Computed values

cubic cesium potassium antimonide | r²SCAN+rVV10 | shear modulus 11 GPa | Young's modulus 27 GPa
tetragonal C4TaTi4 (I4/m) | DFT (r2SCAN) | shear modulus 160 GPa | Young's modulus 389 GPa
Al2VTe4 (P-3m1) | r²SCAN+rVV10 | shear modulus 17 GPa | Young's modulus 44 GPa
cubic CaH6LiNi (F-43m) | DFT (r2SCAN) | shear modulus 24 GPa | Young's modulus 62 GPa
trigonal Mg2SiO4 (magnesium orthosilicate) (P-3m1) | DFT (r2SCAN) | shear modulus 74 GPa | Young's modulus 186 GPa; vs experimental value: Mg2SiO4 (forsterite, Pnma): shear modulus 80.5 GPa; Mg2SiO4 (orthorhombic, Pnma): Young's modulus 201 GPa (polycrystal, 293 K, isotropic average from single-crystal data)
tetragonal BiCuOS (bismuth copper oxysulfide) (P4/nmm) | DFT (r2SCAN) | shear modulus 37 GPa | Young's modulus 99 GPa
rhombohedral Fe6Ga (R-3m) | DFT (r2SCAN) | shear modulus 71 GPa | Young's modulus 186 GPa
tetragonal Co2MgSc3 (P4/mmm) | DFT (r2SCAN) | shear modulus 51 GPa | Young's modulus 123 GPa
B1 strontium telluride | r²SCAN+rVV10 | shear modulus 23 GPa | Young's modulus 58 GPa
orthorhombic Mn4P3Zr2 (Amm2) | DFT (r2SCAN) | shear modulus 83 GPa | Young's modulus 206 GPa
Cs2TaCl6 (Fm-3m) | DFT (r2SCAN) | shear modulus 5 GPa | Young's modulus 13 GPa
orthorhombic Ag10Al2Sr (Fmmm) | DFT (r2SCAN) | shear modulus 25 GPa | Young's modulus 69 GPa
orthorhombic NbNi12Sb3 (Pmm2) | DFT (r2SCAN) | shear modulus 62 GPa | Young's modulus 169 GPa
tetragonal AlHf4Os5 (P4/mmm) | DFT (r2SCAN) | shear modulus 125 GPa | Young's modulus 319 GPa
orthorhombic C3Nb2Ti (Immm) | DFT (r2SCAN) | shear modulus 215 GPa | Young's modulus 519 GPa
rhombohedral ZnSnF6 (zinc hexafluorostannate) (R-3) | DFT (r2SCAN) | shear modulus 28 GPa | Young's modulus 61 GPa
In3GaBi4 (P-43m) | r²SCAN+rVV10 | shear modulus 7 GPa | Young's modulus 19 GPa
orthorhombic As3In5S3 (Pmm2) | r²SCAN+rVV10 | shear modulus 15 GPa | Young's modulus 39 GPa
rhombohedral GeInTe (R-3m) | r²SCAN+rVV10 | shear modulus 19 GPa | Young's modulus 46 GPa
cubic AlCo2Ge (Fm-3m) | DFT (r2SCAN) | shear modulus 97 GPa | Young's modulus 249 GPa
GaNTi2 MAX phase | DFT (r2SCAN) | shear modulus 120 GPa | Young's modulus 292 GPa
monoclinic YP5 (yttrium pentaphosphide) (P21/m) | r²SCAN+rVV10 | shear modulus 47 GPa | Young's modulus 116 GPa
Ba3V2O7 (I4/mmm) | r²SCAN+U | shear modulus 61 GPa | Young's modulus 155 GPa
orthorhombic Mg5STe4 (Immm) | DFT (r2SCAN) | shear modulus 36 GPa | Young's modulus 88 GPa